Computed values

compound, system, method, remark, result
(111) face of bare nickel, "ordered monolayer of the carboxylic acid C12H24O3 (R-COOH → RCOO* + ½ H2, R = 11-hydroxyundecyl)", rev-vdW-DF2, this kind of calculation missed its lab check, "grafting density σ with minimum energy per molecule (σ = 3.85, 4.81 or 5.5) 3.85 molecules/nm²"
adsorbate-free rutile-type TiO2(110), "ordered monolayer of the carboxylic acid C12H24O2 (R-COOH → RCOO* + H*, R = undecyl, H* on a surface anion)", BEEF-vdW on rev-vdW-DF2 geometries, "this kind of calculation missed its lab check; sensitive to the slab's thickness; at one density or more, not every molecule is bonded to the surface; at one density or more, protons moved, so the layer isn't quite the equation's product", "grafting density σ with minimum energy per molecule (σ = 2.61, 3.49 or 5.23) 3.49 molecules/nm²"
bare GaN(10-10), "ordered monolayer of the thiol C11H25NS (R-SH → RS* + H*, R = 11-aminoundecyl, H* on a surface anion)", BEEF-vdW on rev-vdW-DF2 geometries, this kind of calculation missed its lab check, "grafting density σ with minimum energy per molecule (σ = 2.43, 3.04 or 4.06) 3.04 molecules/nm²"
"bare CoSi2(111), ending in a Si-Co-Si trilayer", "ordered monolayer of the amine C18H39N (R-NH2 → RNH2*, R = octadecyl)", r2SCAN+rVV10 on rev-vdW-DF2 geometries, "this kind of calculation missed its lab check; at one density or more, not every molecule is bonded to the surface", "grafting density σ with minimum energy per molecule (σ = 3.28, 4.1 or 5.47) 3.28 molecules/nm²"
bare Co(0001), "ordered monolayer of the phosphonic acid C7H9O3P (R-PO(OH)2 → RPO3H* + ½ H2, R = benzyl)", rev-vdW-DF2, this kind of calculation missed its lab check, "grafting density σ with minimum energy per molecule (σ = 3.17, 3.81 or 4.76) 4.76 molecules/nm²"
(111) face of bare iridium, "ordered monolayer of the sulfonic acid C8H18O3S (R-SO3H → RSO3* + ½ H2, R = octyl)", BEEF-vdW on rev-vdW-DF2 geometries, this kind of calculation missed its lab check, "grafting density σ with minimum energy per molecule (σ = 3.93, 4.49 or 5.24) 3.93 molecules/nm²"
clean monoclinic WO3(001), "ordered monolayer of C6H6O (R-OH → RO* + H*, R = phenyl, H* on a surface anion)", BEEF-vdW on rev-vdW-DF2 geometries, "this kind of calculation missed its lab check; at one density or more, protons moved, so the layer isn't quite the equation's product", "molecular surface concentration (1.84 or 3.69, whichever has the lower energy per molecule) 3.69 molecules/nm²"
bare TiN(100) surface, "ordered monolayer of the alcohol C8H18O (R-OH → RO* + ½ H2, R = octyl)", rev-vdW-DF2, this kind of calculation missed its lab check, "grafting density σ with minimum energy per molecule (σ = 3.2, 3.74 or 4.48) 3.74 molecules/nm²"